Computed values

* La2AuGa (Amm2, no. 38): DFT-r2SCAN magnetisation 0.013 T, spin polarisation at Fermi level 8 %
* SrTiN2 (P4/nmm, no. 129): DFT-r2SCAN nearest neighbours (Ti–N) 1.82 Å, nearest neighbours (Sr–N) 2.61 Å
* YIn3Np2Te6 (C2/m, no. 12): r²SCAN+rVV10 sizes of spin moments (with spin-orbit coupling, Np) 3.69 μB
* ScOs3B4 (Cmcm): DFT-r2SCAN plasma frequency 2.72 eV, rms Fermi velocity 3.89 ×10⁵ m/s, resistivity times mean free path 27.7 ×10⁻¹⁶ Ω m², lowest plasma frequency 0.71 eV, highest plasma frequency 3.35 eV, resistivity times mean free path along best axis 17.6 ×10⁻¹⁶ Ω m²